* the reaction Cu(dmap)2* + H* → Cu(dmap)* + Hdmap* on Al-terminated θ-CuAl2(001), Hdmap: 1-dimethylamino-2-propanol, dmap: 1-dimethylamino-2-propoxide: rev-vdW-DF2 copper-oxygen distance in the activated complex (bond being broken) 2.75 Å, magnitude of the imaginary frequency at the transition state in the rigid-slab approximation 1240 cm^-1, net Bader charge on the adsorbate in the activated complex -1.95 e, zero-point energy correction to the forward activation energy -0.04 eV